Within r²SCAN, Hf3AuC2 (space group P63/mmc) is found to have a B_0 of 183 GPa.
PbSrK2F8 (space group P2/m, #10) was studied in r²SCAN, where its average volume per atom equals 16.3 Å³ per atom.
Mg9La2Ba (space group R-3m, #166) was studied in r²SCAN, where its N(E_F) equals 0.80 per eV per atom.
Within r²SCAN, RuMg2La2 (space group I4/mmm, #139) is found to have a mean atoms-in-molecules (AIM) charge on La of 1.02 e, a mean atoms-in-molecules (AIM) charge on Mg of -0.23 e and a mean atoms-in-molecules (AIM) charge on Ru of -1.57 e.
Sn4Ir3RhCa2 (space group P-4m2, #115) was studied in r²SCAN, where its ρλ product along the least favorable axis equals 53.0 ×10⁻¹⁶ Ω m².
SrCaCuP2O8 (space group P-1, #2) was studied in r2SCAN+U, where its calculated min. direct gap equals 2.59 eV.
Within r2SCAN+rVV10, CuBa2AsP (space group Pmmn, #59) (remark: elastically unstable) is found to have a stiffness matrix element C11 of 84.8 GPa, a stiffness matrix element C12 of 23.0 GPa, a stiffness matrix element C13 of 24.2 GPa, a stiffness matrix element C22 of 84.2 GPa, a stiffness matrix element C23 of 32.1 GPa and a stiffness matrix element C33 of 95.5 GPa.
ScRuAl (space group I4mm) was studied in r²SCAN, where its average Bader volume per Sc atom equals 10.8 Å^3, its average Bader volume per Ru atom equals 26.1 Å^3 and its average Bader volume per Al atom equals 12.1 Å^3.